## amorphous silicon boron aluminum oxynitride (B/(Si+B+Al) = 0.12, Al/(Si+B+Al) = 0.1, N/(N+O) = 0.2)
r²SCAN+rVV10 results
remark: a learned potential made the glass
longitudinal speed of sound: 6.58 km/s
transverse speed of sound: 3.90 km/s

## amorphous Si₀.₅₅B₀.₂₄P₀.₂₁O₁.₉₈
r²SCAN+rVV10 results
remark: a learned potential made the glass; the cells have voids
longitudinal speed of sound: 5.14 km/s
transverse speed of sound: 3.12 km/s

## amorphous B₀.₅Si₀.₅O₁.₇₅
r²SCAN+rVV10 results
remark: a learned potential made the glass; the cells have voids
longitudinal speed of sound: 4.45 km/s
transverse speed of sound: 2.70 km/s

## amorphous silicon boron aluminum oxynitride (B/(Si+B+Al) = 0.29, Al/(Si+B+Al) = 0.15, N/(N+O) = 0.3)
r²SCAN+rVV10 results
remark: a learned potential made the glass; the cells have voids
longitudinal speed of sound: 6.91 km/s
transverse speed of sound: 4.00 km/s

## amorphous Nb₀.₆₃Ta₀.₃₇O₂.₅
r²SCAN+rVV10 results
remark: a learned potential made the glass
longitudinal speed of sound: 3.92 km/s
transverse speed of sound: 2.18 km/s

## amorphous Si36B35Al29 oxide
r²SCAN+rVV10 results
remark: a learned potential made the glass
longitudinal speed of sound: 5.64 km/s
transverse speed of sound: 3.28 km/s

## amorphous barium aluminum silicon boron oxynitride (Al/(Ba+Al+Si+B) = 0.33, Si/(Ba+Al+Si+B) = 0.18, B/(Ba+Al+Si+B) = 0.1, N/(N+O) = 0.34)
r²SCAN+rVV10 results
remark: a learned potential made the glass
longitudinal speed of sound: 4.70 km/s
transverse speed of sound: 2.46 km/s

## amorphous Si₀.₄₈Al₀.₃₂B₀.₂O₁.₇₄
r²SCAN+rVV10 results
remark: a learned potential made the glass
longitudinal speed of sound: 6.00 km/s
transverse speed of sound: 3.53 km/s

## amorphous aluminum lanthanum boron silicon oxynitride (La/(Al+La+B+Si) = 0.23, B/(Al+La+B+Si) = 0.16, Si/(Al+La+B+Si) = 0.13, N/(N+O) = 0.31)
r²SCAN+rVV10 results
remark: a learned potential made the glass
longitudinal speed of sound: 6.17 km/s
transverse speed of sound: 3.36 km/s

## amorphous B₀.₅₃Si₀.₄₁P₀.₀₆O₁.₇₆
r²SCAN+rVV10 results
remark: a learned potential made the glass; the cells have voids
longitudinal speed of sound: 4.59 km/s
transverse speed of sound: 2.76 km/s

## amorphous B₀.₅₇Li₀.₃₅Al₀.₀₈O₁.₁₅
r²SCAN+rVV10 results
remark: a learned potential made the glass
longitudinal speed of sound: 5.86 km/s
transverse speed of sound: 3.22 km/s

## amorphous silicon boron oxynitride (B/(Si+B) = 0.1, N/(N+O) = 0.2)
r²SCAN+rVV10 results
remark: a learned potential made the glass
longitudinal speed of sound: 6.49 km/s
transverse speed of sound: 3.81 km/s